{"compound": "a free-standing (110) film of 8 cation layers cut from tetragonal (P42/nmc) Hf0.5Zr0.5O2", "system": "indexed on a 3.6 × 3.6 × 5.2 Å cell, Hf and Zr in alternate planes, with 2 H2O taken up on each face per 26 Å² cell", "method": "LDA on r2SCAN+rVV10 geometries", "remark": "not checked against measurements; it may have no barrier to the lower form; sensitive to the arrangement of H; only metastable", "magnitude of the vacuum potential step across the slab [eV]": 0.00}
{"compound": "a free-standing (-101) film of 8 cation layers cut from monoclinic (P21/c) ZrO2", "system": "with 3 H2O taken up on each face per 35 Å² cell", "method": "PBEsol on r2SCAN+rVV10 geometries", "remark": "not checked against measurements; sensitive to the arrangement of H", "magnitude of the vacuum potential step across the slab [eV]": 0.00}
{"compound": "a free-standing (100) film of 6 cation layers cut from polar orthorhombic (Pca21) HfO2", "system": "polar axis c, with 1 HCl taken up on each face per 25 Å² cell", "method": "LDA on r2SCAN+rVV10 geometries", "remark": "not checked against measurements; sensitive to the arrangement of H", "magnitude of the vacuum potential step across the slab [eV]": 0.00}
{"compound": "unsupported (11-20) slab of corundum-type α-Al2O3 (space group R-3c) containing 6 cation layers", "system": "top and bottom surfaces each with 1 H2O added per 36 Å², Miller indices of the 4.8 × 4.8 × 13.0 Å cell", "method": "r2SCAN+rVV10", "remark": "not checked against measurements; sensitive to the arrangement of H", "magnitude of the vacuum potential step across the slab [eV]": 0.00, "ionisation energy change ΔIE from the bare film (bulk band-edge reference, two-face average) [eV]": -1.82}
{"compound": "free-standing (001)-oriented anatase TiO2 film (I41/amd, 6 cation layers thick)", "system": "(2×2) surface cell of 57 Å², 6 H2O adsorbed per side", "method": "r2SCAN on r2SCAN+rVV10 geometries", "remark": "not checked against measurements; some molecules are loosely bound and turn easily; sensitive to the arrangement of H", "magnitude of the vacuum potential step across the slab [eV]": 0.07}